DFT results

Ru(acac)2(CO)2* -> Ru(CH3C(O)CHC(CH2)O)(acac)(CO)2* + H* on Ru(0001), Zn precoverage 15.7 per nm², 1.59 nm² cell, acac: acetylacetonate by optB88-vdW//rev-vdW-DF2 (remark: the same calculation in rev-vdW-DF2 missed its lab check on clean surfaces' barriers; it binds differently on the clean surface) → energy of the transition state less that on the clean surface, both relative to the gas 3.60 eV